HSE06 gives a (010)-oriented surface of gold antimonide (AuSb) in Pnma, orthorhombic (7.6 Å film) an electronic DOS in a window of about ±0.4 eV centered on the Fermi energy of 0.351 states/eV per atom.
AM05 predicts that a Co-on-Ir substitution (CoIr) in MgNbIrNi intermetallic in F-43m, cubic (1 in 8) has an electronic DOS in a window of about ±0.4 eV centered on the Fermi energy of 0.881 states/eV per atom.